DFT results

tetragonal ZnNi6W (P4/mmm), (113) surface, without spin polarization by DFT (r2SCAN) => work function 4.83 eV
monoclinic GaLi5Ge2O8 (P21) by hybrid DFT (HSE06) => computed band gap 4.37 eV
LiZnN (F-43m) by DFT (r2SCAN) => density 4.96 g/cm³, cohesive energy 2.99 eV/atom [experimental value: density 4.61 g/cm³ (antifluorite type)]
orthorhombic Zr3N4, without spin polarization by DFT (r2SCAN) => computed least direct gap 0.19 eV [experimental value: Zr3N4 (cubic (c-Zr3N4), I-43d): band gap 1.6 eV]
monoclinic TaHoCa2O6 (P21/c) by hybrid DFT (HSE06) (remark: 4f levels left out) => computed least direct gap 5.75 eV, computed band gap with spin-orbit coupling 5.64 eV
monoclinic Al2La4O9 (P21/c) by hybrid DFT (HSE06) => computed least direct gap 5.76 eV
monoclinic GaLa5 (C2/m), (101) surface by DFT (r2SCAN) => work function 2.99 eV
LuAM (Al2Lu4O9), fluorine interstitial (F(i)) by DFT (r2SCAN) (remark: with the framework broken) => binding energy of one added F atom 1.74 eV
rhombohedral Pt8La3Sr (R3m) by DFT (r2SCAN) => shear modulus 59 GPa, Young's modulus 156 GPa
monoclinic Nb2TiZnPb4O12 (Pm), neutral oxygen-site vacancy (VO), O-rich conditions by DFT (r2SCAN) => formation energy 3.73 eV
rhombohedral Zn4TeSe3 (R3m) by DD-r²SCANH with spin-orbit coupling => computed band gap 1.56 eV
cubic Bi4Si3O12 (I-43d) by DFT (r2SCAN) (remark: without LO-TO splitting) => highest zone-center phonon frequency 985 cm⁻¹